DFT results

When the lanthanum nickel silicide La2NiSi in R3m is calculated with r2SCAN meta-GGA, the interband ε2 (0.5 eV) is 51, the interband ε2 (0.75 eV) is 27, the interband ε2 (1 eV) is 25, the interband ε2 (1.25 eV) is 20, the interband ε2 (1.5 eV) is 18 and the interband ε2 (2 eV) is 16.
When the praseodymium magnesium carbide Pr6Mg23C in Fm-3m is calculated with r2SCAN meta-GGA, the interband ε2 (3 eV) is 9.2 and the interband ε2 (5 eV) is 2.7.
We ran r2SCAN meta-GGA on the yttrium ruthenium gallium carbide Y2RuGaC in P4/mmm and found that its interband ε2 (0.5 eV) is 36, its interband ε2 (0.75 eV) is 23, its interband ε2 (1 eV) is 19, its interband ε2 (1.25 eV) is 17, its interband ε2 (1.5 eV) is 20 and its interband ε2 (2 eV) is 22.
We ran r2SCAN meta-GGA on NiCu4Zn3 intermetallic in Immm and found that its interband ε2 (3 eV) is 8.6 and its interband ε2 (5 eV) is 7.1.